Simulation summary

Compound  Case  Method  Remark  Smallest bonded C–F distance [Å]  Maximum C–F bond length [Å]  Internuclear distance of the carbon-carbon bond [Å]  Height above the topmost non-hydrogen atom of the adsorbate-free surface [Å]
HfO2(-111) (monoclinic, hydroxylated, 2.3 terminal OH nm⁻² + 2.3 bridging OH nm⁻²)  C atom (bonded to 2 F and C) of intact adsorbed hexafluorobutadiene, adsorbate coverage of 0.76 per nm²  r2SCAN+rVV10  a bond of the surface opens  1.31  1.34  1.33  1.7
clean α-Al2O3(0001)  C atom (in C2F3O2; bonded to 3 F and C) of reacted CF3COOH (split into C2F3O2 (on Al) and H (on O)), adsorbate coverage of 0.73 per nm²  r2SCAN+rVV10  other products may be lower  1.31  1.46  1.56  2.9